Computed values

## Mg2Ir5CoB2 [P4/mbm]
PBEsol+DMFT results
maximum dynamically screened moment of a d shell in the paramagnetic state: 1.728 Bohr magnetons
largest instantaneous d-shell moment m_inst: 1.993 Bohr magnetons

## rhombohedral titanium cobalt nickel silicide Ti2CoNi2Si10 [R-3m]
GAM results
D(E) averaged from about 0.4 eV below to about 0.4 eV above EF: 0.308 states/eV per atom

## hexagonal tantalum iron germanide TaFeGe [P63mc], (11-20) face, 6.1 Å thick layer
HSEsol results
theoretical band-gap energy: 0.00 eV

## alpha-N4Si3, Zn substituting for Si (site 1 of 2), 1/12 substitution
PET-OMat-S (machine-learned potential) results
ΔE_sub: 6.06 eV